[HSE06-D3(BJ)//r2SCAN+rVV10] hydroxylated α-cristobalite SiO2(101) (single silanols, 4.9 OH/nm²), reaction O-H* + SiH3(NsBu2) → O-SiH2(NsBu2)* + H2 (first ligand exchange; NsBu2 = di-sec-butylamido), cell area 1.63 nm² (remark: r2SCAN+rVV10 missed its lab check on barriers): forward barrier from the adsorbed state = 1.56 eV, E(TS) − E(separated reactants) = 0.76 eV, reverse barrier height measured from the adsorbed product state = 2.30 eV, overall energy barrier including desorption (largest rise from any state to a subsequent one) = 1.56 eV
[r2SCAN+rVV10] H-terminated Si(110) (one H per surface Si atom), etch step (*Si)SiF3 + HCl(g) → *SiH + SiClF3(g) (HCl breaking the last Si-Si back bond; once the site has reacted with 2 HF), cell area 1.25 nm² (remark: this method missed its lab check on barriers; a lower path may exist): forward barrier from the adsorbed state = 2.69 eV, ΔE‡ measured from the separated reactants = 2.51 eV
[RPBE//r2SCAN+rVV10] Ge(100)-(2×1), with one SH and one H on each dimer, and every SH on the same side of the row, reaction S-H* + InMe3 → S-InMe2* + CH4 (first ligand exchange), 1.28 nm² cell (remark: r2SCAN+rVV10 missed its lab check on barriers): E_a (relative to the adsorbed state) = 0.54 eV, apparent barrier referenced to separated reactants = 0.76 eV, reverse reaction barrier relative to the adsorbed product state = 2.21 eV, overall energy barrier including desorption (largest rise from any state to a later one) = 0.76 eV